First-principles data

ordered Ge₀.₅Si₀.₅O₂ (P2₁), neutral germanium-on-silicon antisite defect, 24-atom cell by DFT-LDA => mean outward shift of the defect site's first shell of neighbours 0.119 Å, largest shift of a host atom 0.150 Å
SnPb₂CGe₂ (P3m1) by DFT (PBE) => density of states within about 0.4 eV of the Fermi level 0.241 states/eV per atom
MgLu₂ (R32) by DFT (PBEsol) => density 7.901 g/cm³, mean distance to the nearest neighbour 3.310 Å, lattice constant a 5.759 Å, lattice constant c 16.43 Å, mean distance from Lu to its 12 nearest neighbours 3.335 Å
InBNP (P3m1), (112̄0) slab, 10.1 Å film by HSE03 => electron affinity 4.1 eV